Calculated properties

* rhombohedral Ge3Te4 (space group R-3m): r2SCAN+rVV10 barrier to sliding 1.64 meV/Å², barrier to sliding, at the harder gap if there are two 1.64 meV/Å²
* trigonal NaBaInTe2 (space group P3m1): r2SCAN+rVV10 barrier to sliding 1.96 meV/Å², barrier to sliding, at the harder gap if there are two 1.96 meV/Å²